Calculated properties

## Mg-Pt-Ag compound MgPt5Ag2 (I4/mmm, No. 139), (100) facet, thickness t = 5.9 Å
GGA-PBEsol results
work function φ: 5.08 eV

## beryllium selenide (BeSe), As_{Se} defect in a sheet, doped with 5.56% arsenic
r²SCAN results
remark: doubtful
work function φ: 5.74 eV

## tantalum iridium silicide (TaIrSi) (Pnma, No. 62), (001) facet, thickness t = 7.3 Å
TASK results
work function φ: 4.32 eV

## HfSTe (P2/m, No. 10), 2D sheet, 2 ML
rVV10 results
work function φ: 5.10 eV

## Ba-La-Au compound BaLaAu4, (11-20)-oriented film, around 7 Å in thickness, indices relative to the ordered structure's axes, outermost Au exchanged for Cu
AM05 results
work function φ: 2.45 eV

## Hf-Pt-Pb compound HfPtPb, (110)-oriented film, approximately 11 Å thick, with Sn on the outermost Pb sites
SOGGA results
work function φ: 4.37 eV

## Sr-Au-Ga compound SrAu5Ga (I-4m2, No. 119), (100) facet, thickness t = 10.7 Å
HSE06 results
work function φ: 4.55 eV

## rhodium tantalum oxide (RhTaO4) (P2/c, No. 13), (001) facet, thickness t = 5.1 Å
GGA-PBEsol results
work function φ: 5.63 eV

## Ba-Au compound BaAu2 (I4_1/amd, No. 141), (110) facet, thickness t = 4.7 Å
r²SCAN results
work function φ: 2.67 eV

## BaRhTeO6 (P312), (11-20) surface, 7.8 Å film
HSE06 results
work function φ: 5.51 eV

## Rh-Zn-In compound Rh2ZnIn5 (P4_2/m, No. 84), (001) facet, thickness t = 7.1 Å
r²SCAN results
work function φ: 4.22 eV

## Ba-Ir compound BaIr (P6_3/mmc, No. 194), (11-20) facet, thickness t = 10.5 Å
BEEF-vdW results
work function φ: 2.70 eV

## In3AlP4 (R-3m), (11-20) surface, 3.8 Å film
GGA-PBEsol results
work function φ: 4.66 eV

## Sr2CeIrO6 (P21/c), (010) surface, 11.7 Å film
GGA-PBEsol results
work function φ: 4.11 eV

## La2AsTe (P4/mmm), (110) surface, 9.4 Å film
GGA-PBEsol results
remark: doubtful
work function φ: 3.07 eV

## Pd-Au-In-Sn compound Pd3Au2In2Sn (R3m, No. 160), (11-20) facet, thickness t = 11.1 Å
GGA-PBEsol results
work function φ: 4.53 eV

## MgYSc2Zn4 (R-3m), (10-10) surface, 6.8 Å film
HSE06 results
work function φ: 3.43 eV

## Cu-Ga-Al compound Cu5GaAl2 (I4/mmm, No. 139), (100) facet, thickness t = 10.5 Å
r²SCAN results
work function φ: 4.77 eV

## yttrium tungsten carbide (YWC2) (Pnma, No. 62), (110) facet, thickness t = 5.8 Å
WC results
work function φ: 3.74 eV

## gold silver antimonide (Au4Ag7Sb) (C2/m, No. 12), (100) facet, thickness t = 13.0 Å
HSE06 results
work function φ: 4.32 eV

## CaCu4Zn4 (I4/m), (101) surface, 15.1 Å film
HSE06 results
work function φ: 4.05 eV

## Ba-Sr-Pd compound Ba3Sr2Pd (Immm, No. 71), (100) facet, thickness t = 8.7 Å
GGA-PBEsol results
work function φ: 2.51 eV

## copper molybdenum oxide (CuMoO4) (Cmcm, No. 63), (110) facet, thickness t = 9.6 Å
GGA-PBEsol results
work function φ: 4.96 eV

## MoRhPt (I4mm), (110) surface, 9.7 Å film
r²SCAN results
work function φ: 4.83 eV

## CaMg2Cu4, (100) film, about 8 Å thick (on the ordered crystal's own axes), with Ni for the outermost Cu
GGA-PBEsol results
work function φ: 3.93 eV

## ruthenium aluminum silicide (Ru2AlSi) (P4/mmm, No. 123), (110) facet, thickness t = 4.1 Å
GGA-PBEsol results
work function φ: 4.85 eV

## Au-Ag-In compound Au6AgIn3 (P2_1/m, No. 11), (100) facet, thickness t = 8.2 Å
r²SCAN results
work function φ: 4.29 eV

## aluminum manganese tungsten oxide (Al2MnWO8) (Cmmm, No. 65), (100) facet, thickness t = 9.3 Å
AM05 results
work function φ: 7.18 eV

## scandium aluminum germanide (ScAlGe) (I4/mmm, No. 139), (001) facet, thickness t = 13.7 Å
OFR2 results
work function φ: 3.40 eV

## Ni-Mn-Ga compound Ni2MnGa (I4/mmm, No. 139), (100) facet, thickness t = 3.7 Å
MS0 results
work function φ: 4.26 eV

## Ag-Au-Cu-Sn compound AgAuCuSn (P3m1, No. 156), (11-20) facet, thickness t = 8.4 Å
rev-vdW-DF2 results
work function φ: 4.69 eV

## ytterbium palladium silicide (YbPd2Si) (Pnma, No. 62), (010) facet, thickness t = 10.3 Å
r²SCAN results
work function φ: 3.81 eV